First-principles data

Neutral Mg_Pt (next to 8 Mg and 6 Pt) in Mg5IrPt4 (P4/mmm, #123) (40-atom cell, from the pure elements) was studied in HSE06 (remark: doubtful: it includes the strain energy of another functional's geometry), where its formation energy equals 1.85 eV.

Within HSE06, Au_Cu in L12 PdCu3 (Pm-3m, #221) (3.7% Au) is found to have a density of states within about 0.4 eV of the Fermi level of 0.241 states/eV per atom.

Within PBEsol, MgAu2Ga (10-10) (P63/mmc, #194) (11.4 Å film) is found to have a density of states within about 0.2 eV of the Fermi level of 0.350 states/eV per atom.

K2CuIrH6 (11-20) (P-3m1, #164) (5.6 Å film) was studied in HSE06, where its surface energy equals 0.29 J/m².